Computed values

Crystal & System & Method & Remark & Result \\
\hline
formation of PtH$_2$(CH$_2$CHCH$_2$)$_2$ from Pt(CH$_2$CHCH$_2$)$_2$ and H$_2$ by gas-phase oxidative addition & - & CCSD(T)//ωB97X-D3(BJ) & the same calculation in ωB97M-V missed its lab check on activation energies; its basis overbinds saddles with such heavy atoms, so the barrier is probably too low & activation enthalpy at 298 K relative to the separated reactants on the singlet surface 69.1 kJ/mol \\
amorphous oxide of In and Zn in the atomic ratio 2:1 & O atom (bonded to 4 In; 3.84 Å from the defect) at an O vacancy (charge 0; the missing O was bonded to 2 In and 2 Zn; nearest metals In at 1.7 Å, Zn at 2.2 Å, In at 2.4 Å, Zn at 2.6 Å and Zn at 3.3 Å) & r2SCAN & such values missed their lab check; a learned potential made the glass & C_Q (e²qQ/h) of ¹⁷O -1.23 MHz; electric-field-gradient (EFG) asymmetry η 0.68 \\
amorphous InGaZnO$_4$ (a-InGaZnO$_4$) & O atom (bonded to 2 Ga and 1 Zn; 3.41 Å from the defect) at an O vacancy holding one H (charge -1; as H on metal; the missing O was bonded to 3 In and 1 Zn; nearest metals Zn at 1.5 Å, Zn at 1.7 Å, Zn at 1.8 Å, Zn at 2.4 Å and Zn at 3.2 Å) & LAK on r²SCAN geometries & such values missed their lab check; a learned potential made the glass; metals trap two of the electrons, and in HSE06 such forms are almost never as stable as charge +1; includes a lasting rearrangement of the glass & C_Q (e²qQ/h) of ¹⁷O 3.39 MHz \\
bare Pnma-NiSi(010) (shortest cell edge along b) & C atom (bonded to 2 O and C, and to Si of the surface) of intact adsorbed CF3COOH, θ = 0.89 nm⁻² & PBEsol ΔSCF on r²SCAN+rVV10 geometries & not checked against measurements; the thin slab distorts; the surface is metastable, as it has a lower form; at best metastable, as a reacted form is lower & C 1s binding energy shift with respect to C bound to 2 O and another C in gaseous CF$_3$COOH (adsorbate-free surface's work function added) -4.19 eV \\